Computed values

UO₂ (uranium(IV) oxide) (#64) was studied in r2SCAN, where its magnetic moment equals 0.7 μB/atom.

NaMnCl₃ (sodium manganese trichloride) (#161) was studied in r²SCAN+U, where its magnetic moment equals 0.0 μB/atom.

Rb₂Be₃(CN₂)₄ (#5) was studied in r2SCAN, where its magnetic moment equals 0.0 μB/atom.

Within r²SCAN+U, CaSc₂O₄ (calcium scandium oxide) (#227) is found to have a magnetic moment of 0.0 μB/atom.

Mg2H(BH4)3 (Cc) was studied in r2SCAN, where its magnetic moment equals 0.0 μB/atom.

Within r²SCAN+rVV10, ordered Ba₀.₅Sr₀.₅O (#166) is found to have a magnetic moment of 0.0 μB/atom.

Y₄MnCr₃O₁₄ (#166) was studied in r²SCAN+U, where its magnetic moment equals 0.4 μB/atom.

Within r2SCAN, LiSr₂AlGe₂ (#187) is found to have a magnetic moment of 0.0 μB/atom.